{"compound": "interstitial carbon just below the ruthenium (0001) surface", "system": "C coverage of 1.7 atoms/nm², most favorable site 2.15 to 4.3 Å beneath the surface", "method": "rev-vdW-DF2", "C vibrational frequency (lowest of three modes, frozen lattice) [cm^-1]": 540, "ν_mid(C) (middle of 3 modes, fixed host) [cm^-1]": 637, "C vib. freq. (fixed host, max. of 3 modes) [cm^-1]": 642}
{"compound": "surface-bound C atom on the Si-terminated CoSi2(111) slab", "system": "2.0 C atoms per nm², energetically preferred site", "method": "rev-vdW-DF2", "C vibrational frequency (lowest of three modes, frozen lattice) [cm^-1]": 402, "ν_mid(C) (middle of 3 modes, fixed host) [cm^-1]": 481, "C vib. freq. (fixed host, max. of 3 modes) [cm^-1]": 644}
{"compound": "interstitial carbon just below the Ni/Si-terminated (111) surface of NiSi", "system": "axes b < a < c, 1.3 C atoms/nm², most stable site 2.15 to 4.3 Å deep", "method": "rev-vdW-DF2", "C vibrational frequency (lowest of three modes, frozen lattice) [cm^-1]": 487, "ν_mid(C) (middle of 3 modes, fixed host) [cm^-1]": 565, "C vib. freq. (fixed host, max. of 3 modes) [cm^-1]": 705}
{"compound": "transition state for diffusion of C into the Si-terminated C54-TiSi2(111) surface", "system": "axes a < b < c, 1.5 C atoms/nm², between its most stable site on the surface and that up to 2.15 Å deep", "method": "rev-vdW-DF2", "remark": "the clean surface is partly reconstructed", "lower of the two C vibrational frequencies perpendicular to the path (host atoms fixed) [cm^-1]": 343, "C local vibrational mode (LVM) frequency, higher of two normal to the migration path, host frozen [cm^-1]": 741}
{"compound": "subsurface interstitial C under the Ir(111) surface", "system": "1.7 C atoms/nm², most stable site up to 2.15 Å deep", "method": "rev-vdW-DF2", "C vibrational frequency (lowest of three modes, frozen lattice) [cm^-1]": 517, "ν_mid(C) (middle of 3 modes, fixed host) [cm^-1]": 520, "C vib. freq. (fixed host, max. of 3 modes) [cm^-1]": 531}
{"compound": "subsurface interstitial C under the Pd(111) surface", "system": "1.7 C atoms/nm², most stable site 2.15 to 4.3 Å deep", "method": "rev-vdW-DF2", "C vibrational frequency (lowest of three modes, frozen lattice) [cm^-1]": 510, "ν_mid(C) (middle of 3 modes, fixed host) [cm^-1]": 513, "C vib. freq. (fixed host, max. of 3 modes) [cm^-1]": 520}
{"compound": "carbon interstitial in the subsurface region of tetragonal WSi2(112) (Si-terminated)", "system": "C coverage of 1.2 atoms/nm², most favorable site 2.15 to 4.3 Å beneath the surface", "method": "rev-vdW-DF2", "remark": "a host atom moved far off its site", "C vibrational frequency (lowest of three modes, frozen lattice) [cm^-1]": 435, "ν_mid(C) (middle of 3 modes, fixed host) [cm^-1]": 442, "C vib. freq. (fixed host, max. of 3 modes) [cm^-1]": 732}
{"compound": "transition state for diffusion of C into the Ru/Si-terminated CsCl-type RuSi(110) surface", "system": "C coverage 1.4 atoms/nm², between the most stable subsurface sites at depths of up to 2.15 Å and 2.15–4.3 Å", "method": "rev-vdW-DF2", "lower of the two C vibrational frequencies perpendicular to the path (host atoms fixed) [cm^-1]": 692, "C local vibrational mode (LVM) frequency, higher of two normal to the migration path, host frozen [cm^-1]": 781}
{"compound": "the transition state for diffusion of C into the Al/Ni-terminated NiAl(110) surface", "system": "1.4 C atoms/nm², between its most stable site on the surface and that up to 2.15 Å deep", "method": "rev-vdW-DF2", "lower of the two C vibrational frequencies perpendicular to the path (host atoms fixed) [cm^-1]": 632, "C local vibrational mode (LVM) frequency, higher of two normal to the migration path, host frozen [cm^-1]": 646}
{"compound": "additional C atom in a-TiSi", "system": "in one cell, at the most stable site, with nearby atoms Si 1.84, Ti 2.04, Ti 2.09, Ti 2.19, Ti 2.20, Ti 2.32 Å away", "method": "r²SCAN", "remark": "a learned potential made the glass", "C vibrational frequency (frozen host, lowest of three modes) [cm^-1]": 439, "ν_2 of C (fixed host, ν_1 ≤ ν_2 ≤ ν_3) [cm^-1]": 557, "ω_max of the three C vibrational modes in the frozen-host approximation [cm^-1]": 752}
{"compound": "interstitial carbon just below the Al/Co-terminated (110) surface of CoAl", "system": "C: 1.5 at./nm², strongest-binding site ≤ 2.15 Å deep", "method": "rev-vdW-DF2", "C vibrational frequency (lowest of three modes, frozen lattice) [cm^-1]": 567, "ν_mid(C) (middle of 3 modes, fixed host) [cm^-1]": 603, "C vib. freq. (fixed host, max. of 3 modes) [cm^-1]": 678}
{"compound": "C(ads) on the W (110) facet", "system": "1.8 C atoms per nm², energetically preferred site", "method": "rev-vdW-DF2", "C vibrational frequency (lowest of three modes, frozen lattice) [cm^-1]": 184, "ν_mid(C) (middle of 3 modes, fixed host) [cm^-1]": 584, "C vib. freq. (fixed host, max. of 3 modes) [cm^-1]": 654}
{"compound": "additional C atom in a-Ta2N", "system": "in one cell, at the highest saddle of the easiest endless path, with nearby atoms Ta 1.99, Ta 2.12, Ta 2.21, Ta 2.30, Ta 2.31 Å away", "method": "r²SCAN", "remark": "a learned potential made the glass; no mode is imaginary here, as the unstable one also moves the host", "C vibrational frequency (frozen host, lowest of three modes) [cm^-1]": 166, "ν_2 of C (fixed host, ν_1 ≤ ν_2 ≤ ν_3) [cm^-1]": 519, "ω_max of the three C vibrational modes in the frozen-host approximation [cm^-1]": 786}
{"compound": "additional C atom in a-Ta36Si14N50", "system": "in one cell, at the most stable site, with nearby atoms Si 1.78, Si 1.81, Ta 2.12, Ta 2.12 Å away", "method": "r²SCAN", "remark": "a learned potential made the glass", "C vibrational frequency (frozen host, lowest of three modes) [cm^-1]": 637, "ν_2 of C (fixed host, ν_1 ≤ ν_2 ≤ ν_3) [cm^-1]": 778, "ω_max of the three C vibrational modes in the frozen-host approximation [cm^-1]": 811}
{"compound": "interstitial carbon just below the molybdenum (110) surface", "system": "C coverage of 1.8 atoms/nm², most favorable site 2.15 to 4.3 Å beneath the surface", "method": "rev-vdW-DF2", "C vibrational frequency (lowest of three modes, frozen lattice) [cm^-1]": 518, "ν_mid(C) (middle of 3 modes, fixed host) [cm^-1]": 537, "C vib. freq. (fixed host, max. of 3 modes) [cm^-1]": 859}
{"compound": "additional C atom in a-Ti42Si8N50", "system": "single cell, lowest-energy site, Si neighbors at 1.89, 1.91, 1.93 and 1.94 Å", "method": "r²SCAN", "remark": "a learned potential made the glass", "C vibrational frequency (frozen host, lowest of three modes) [cm^-1]": 523, "ν_2 of C (fixed host, ν_1 ≤ ν_2 ≤ ν_3) [cm^-1]": 631, "ω_max of the three C vibrational modes in the frozen-host approximation [cm^-1]": 704}